Calculated properties

Y<sub>2</sub>PICl<sub>2</sub> in Pmmm, at the lattice parameters of Y<sub>2</sub>PBrCl<sub>2</sub> by PBEsol → electronic DOS in a window of about ±0.2 eV centered on the Fermi energy 0.225 states/eV per atom
Ti<sub>6</sub>AlSiC<sub>4</sub> in P-6m2, -2% [11-20] uniaxial strain by PET-OMAD-S (machine-learned potential) → average volume per atom 11.9 Å3/atom
CdSn<sub>3</sub>O<sub>4</sub> in P3m1 by PBEsol → average volume per atom 18.2 Å3/atom
InGaSeTe in R3m, +1.5% biaxial strain in the (0001) plane by PET-OMAD-S+D3(BJ) (machine-learned potential) → average volume per atom 27.9 Å3/atom